First-principles data

Cu₅Ge (No. 155), (0001)-plane biaxial strain: +2.4%; LDA; atomic volume: 11.9 Å^3/atom
BaCaBeN₂ (No. 63); AM05; atomic volume: 17.3 Å^3/atom
RuNiCu (No. 156); PBEsol; atomic volume: 11.9 Å^3/atom
Ru₂Rh₄In₅Ga (No. 107), uniaxial strain ε = +1% along [110]; PET-MAD-S 1.6 (machine-learned potential); atomic volume: 16.0 Å^3/atom
In₂AlGaTe₄ (No. 5); LDA; atomic volume: 29.8 Å^3/atom
ErSc₃In₂N₆ (No. 156); PBEsol; atomic volume: 12.0 Å^3/atom
Sc₂HfN₃ (No. 164); r²SCAN; atomic volume: 11.4 Å^3/atom
ZrSn2S5Se (P3m1); HSE06+D3(BJ); atomic volume: 22.1 Å^3/atom
Rb2SiCl6 (Fm-3m); PBEsol; atomic volume: 26.2 Å^3/atom
HgInPS (No. 160); B3LYP; atomic volume: 27.1 Å^3/atom
Ta₄CoCuAl₄ (No. 38); r²SCAN; atomic volume: 15.3 Å^3/atom
Y6Zn3AlGa2 (Immm); HSE06; atomic volume: 23.0 Å^3/atom